First-principles data

Fe4RhAl5 (Pmmm) by r²SCAN + spin-orbit coupling -> magnetocrystalline anisotropy energy 0.16 meV per magnetic atom
YMnCo (Imma) by r²SCAN + spin-orbit coupling -> magnetocrystalline anisotropy energy 0.15 meV per magnetic atom, anisotropy field 2.6 T
CoRu2Al3 (P4/mmm) by r²SCAN + spin-orbit coupling -> magnetocrystalline anisotropy energy 0.050 meV per magnetic atom
MnRuIr2 (P4/mmm) by r²SCAN + spin-orbit coupling -> magnetocrystalline anisotropy energy -2.7 meV per magnetic atom
FrKMnCl4 (P21/m) by r²SCAN + spin-orbit coupling -> magnetocrystalline anisotropy energy 0.016 meV per magnetic atom
ZrFeCoGe2 (I-4m2) by r²SCAN + spin-orbit coupling -> magnetocrystalline anisotropy energy -0.34 meV per magnetic atom
Ra2InRuO6 (Fm-3m) by r²SCAN + spin-orbit coupling -> magnetocrystalline anisotropy energy 0.29 meV per magnetic atom
CoPt12In3 (P4/mmm) by r²SCAN + spin-orbit coupling -> magnetocrystalline anisotropy energy 0.59 meV per magnetic atom